First-principles data

Q: What does PET-OMAD-S (machine-learned potential) give for CuIMgP (space group No. 25)?
A: The formation energy per atom is -0.28 eV atom⁻¹.

Task: estimate the PET-OMat-S (machine-learned potential) result for ordered Al0.375Ga0.625P0.5As0.5 (space group No. 2).
Answer: formation energy per atom -0.08 eV atom⁻¹

Q: What does PET-OMat-S (machine-learned potential) give for Ca2Mg3Y (space group P4/mmm)?
A: The formation energy per atom is -0.08 eV atom⁻¹.

Q: What does DFT (PBEsol) give for Co4Sb2Sc (space group No. 136)?
A: The formation energy per atom is -0.22 eV atom⁻¹.

Task: estimate the PET-OMat-S (machine-learned potential) result for FeRu2Sn3 (space group No. 74).
Answer: formation energy per atom -0.07 eV atom⁻¹

Q: What does r2SCAN+SOC give for C5N3Zr8 (space group No. 166)?
A: The formation energy per atom is -1.45 eV atom⁻¹.

Q: What does rev-vdW-DF2 give for Al2CrRu3 (space group No. 65) (remark: doubtful: it includes the strain energy of another functional's geometry)?
A: The formation energy per atom is -0.43 eV atom⁻¹.

Q: What does r2SCAN meta-GGA give for Sc2RuPd (space group P4/mmm)?
A: The formation energy per atom is -0.87 eV atom⁻¹.